Computed values

According to GGA-PBEsol, Fe₂CoNiB₄ [Pm] (under biaxial strain of -1.5% in the (100) plane) has a unit-cell parameter a of 3.994 angstrom, a b lattice parameter of 2.941 angstrom, a c of 5.129 angstrom, a ρ of 7.514 g cm⁻³, a mean nearest-neighbour distance of 1.939 angstrom and a min. Co–1NN distance of 2.063 angstrom.
According to HSE06@PBE, GeSi5N8 [I-4] (-2% biaxial strain in the (110) plane) has a calculated smallest valence-to-conduction band gap at the same k-point of 5.400 eV.
At the GFN1-xTB (tight binding) level, Ge₃Si₅ [Amm2] (under biaxial strain of +4.5% in the (001) plane) (remark: doubtful: so small a gap may close between the k-points) shows a calculated bandgap of 0.03 eV.
According to GGA-PBEsol, ZnIn2O4 [Pnma] has an electron effective mass of 0.22 mₑ.